tetragonal CdSiBi2 (I-42d), +1% axial strain in the [100] direction | PBEsol | volume: 33.1 Å³/atom
Au2Al2Se3Te (C2), at 6 GPa | PET-OMAD-S (machine-learned potential) | volume: 21.6 Å³/atom
monoclinic LaGaSe2 (P21) | HSE06 | volume: 25.0 Å³/atom
monoclinic CuHg2InTe4 (Cm) | HISS | volume: 32.4 Å³/atom